Relaxed structures from a DFT study of the aqueous oxidation of the Si-C bond of Si(OH)F2-CH2SiH3 (a cluster model of SiC or SiCO) by H2O2 with F⁻; 3 further explicit waters, its parts already together, multistep oxidation

They can include metastable forms and fragments. Learned potentials proposed many of the starting structures.

The reactants' complex (1 C, 3 F, 14 H, 6 O and 2 Si atoms, charge -1, singlet), relaxed in B3LYP-D4 in a continuum of water:
26
pbc="F F F"
O -1.961 -0.609 0.218
Si -1.708 0.506 -0.912
F -3.079 1.357 -1.008
F -1.612 -0.191 -2.365
C -0.326 1.676 -0.636
Si 0.302 2.661 -2.107
O 1.295 -1.12 -1.445
O 1.197 -2.557 -1.333
F -0.732 -2.721 0.355
O 2.492 -0.514 0.893
O 0.646 -1.776 2.429
O -1.343 0.178 2.865
H -1.444 -1.512 0.253
H -0.655 2.389 0.141
H 0.523 1.114 -0.214
H -0.808 3.41 -2.751
H 1.33 3.636 -1.662
H 0.911 1.762 -3.119
H 0.423 -2.67 -0.703
H -1.651 -0.024 1.954
H 1.865 -0.971 1.517
H 1.793 -0.87 -0.618
H 0.149 -2.214 1.693
H 0.031 -1.068 2.723
H -0.985 1.077 2.809
H 3.346 -0.952 1.025

The products' complex (1 C, 3 F, 14 H, 6 O and 2 Si atoms, charge -1, singlet), relaxed in B3LYP-D4 in a continuum of water:
26
pbc="F F F"
O -0.371 1.642 -1.71
Si 1.076 0.975 -2.254
F 0.209 0.184 -3.478
F 1.934 1.78 -3.406
C -0.11 0.237 1.965
Si -1.9 0.182 2.578
O 0.44 -1.068 1.724
O 1.641 -0.493 -1.707
F 1.947 1.836 -1.051
O -2.425 -0.172 -1.469
O 2.939 -0.701 0.721
O -0.471 -1.99 -0.655
H -0.268 2.196 -0.923
H -0.036 0.867 1.059
H 0.515 0.72 2.734
H -2.779 -0.457 1.565
H -2.381 1.567 2.83
H -1.987 -0.601 3.838
H 0.029 -1.445 0.901
H 2.196 -0.472 -0.891
H -2.993 0.09 -0.728
H -1.754 0.548 -1.547
H 2.075 -0.889 1.17
H 3.435 -1.532 0.772
H -1.244 -1.434 -0.911
H 0.283 -1.569 -1.127

An intermediate (1 C, 3 F, 14 H, 6 O and 2 Si atoms, charge -1, singlet), relaxed in B3LYP-D4 in a continuum of water:
26
pbc="F F F"
O 0.605 -0.221 0.802
Si -0.305 -1.108 -0.287
F -0.005 -0.883 -1.907
F -1.454 0.235 -0.418
C -1.665 -2.272 0.249
Si -1.929 -2.298 2.1
O -1.121 2.42 -1.896
O 0.092 2.966 -1.341
F 0.899 -2.324 -0.272
O 1.862 1.257 -2.366
O 3.103 0.503 -0.029
O -0.08 2.384 1.358
H 2.253 0.154 0.34
H -1.432 -3.303 -0.062
H -2.624 -1.983 -0.211
H -2.285 -0.949 2.615
H -3.031 -3.226 2.474
H -0.704 -2.748 2.813
H -1.275 1.613 -1.342
H 0.017 2.689 0.425
H 1.269 0.493 -2.484
H 0.804 2.377 -1.741
H 3.682 -0.27 -0.107
H 2.412 1.004 -1.583
H 0.647 2.81 1.838
H 0.269 0.678 1.032

An intermediate (1 C, 3 F, 14 H, 6 O and 2 Si atoms, charge -1, singlet), relaxed in B3LYP-D4 in a continuum of water:
26
pbc="F F F"
O -0.318 1.731 0.572
Si 0.115 1.563 -1.054
F 1.241 2.634 -1.617
F -1.106 2.699 -1.448
C -0.647 0.234 -2.137
Si -2.046 -0.687 -1.307
O 2.47 0.88 0.229
O 1.438 0.388 -0.667
F -2.161 2.956 1.576
O 0.952 0.132 2.363
O 0.323 -2.454 1.937
O 1.489 -2.291 -0.514
H 0.11 1.15 1.247
H -1.062 0.704 -3.044
H 0.095 -0.514 -2.456
H -2.61 -1.729 -2.208
H -3.156 0.231 -0.937
H -1.594 -1.369 -0.067
H -1.407 2.463 1.132
H 0.744 -2.479 1.038
H 1.032 0.357 3.302
H 2.125 0.592 1.108
H -0.629 -2.515 1.762
H 0.692 -0.828 2.312
H 2.424 -2.545 -0.512
H 1.486 -1.301 -0.61

An intermediate (1 C, 3 F, 14 H, 6 O and 2 Si atoms, charge -1, singlet), relaxed in B3LYP-D4 in a continuum of water:
26
pbc="F F F"
O -1.237 -0.989 -0.679
Si -0.553 0.854 -1.083
F 0.023 2.348 -1.666
F -0.408 0.196 -2.666
C -0.687 1.333 0.765
Si -0.464 3.142 1.132
O 1.138 0.244 -0.725
O 1.916 -0.33 -1.82
F -2.166 1.266 -1.426
O -0.978 -1.84 1.875
O 0.57 -2.792 -1.629
O 1.661 -1.457 1.306
H 1.331 -0.16 -2.589
H -1.684 1.038 1.134
H 0.041 0.79 1.388
H -1.409 4.01 0.378
H 0.917 3.617 0.849
H -0.708 3.431 2.578
H 0.007 -1.765 1.792
H 1.267 -2.103 -1.69
H -0.656 -1.689 -1.082
H -1.253 -1.23 0.287
H 2.165 -0.958 1.966
H 0.834 -3.352 -0.883
H -1.158 -2.792 1.92
H 1.491 -0.811 0.568
